Computed values

r2SCAN + T-matrix and Boltzmann transport run on 4H-silicon carbide, nickel at an interstitial site, 4H polytype, charge +1, 1 unpaired electron(s), no free-carrier scattering, 1×10²⁰ defects/cm³ (remark: this method missed its lab check on dopants that give free carriers; the defect's scattering is probably a little low; leaves out scattering by the defect's spin or reorientation; rough, as its electronic state depends on the k-points) finished: average phonon-defect scattering rate at 2 THz due to force-constant changes only = 0.093 ns⁻¹, average phonon-defect scattering rate at 3 THz due to force-constant changes only = 0.55 ns⁻¹, average phonon-defect scattering rate at 4 THz due to force-constant changes only = 2.3 ns⁻¹, average phonon-defect scattering rate at 6 THz due to force-constant changes only = 23 ns⁻¹, average phonon-defect scattering rate at 8 THz due to force-constant changes only = 78 ns⁻¹, average phonon-defect scattering rate at 12 THz due to force-constant changes only = 100 ns⁻¹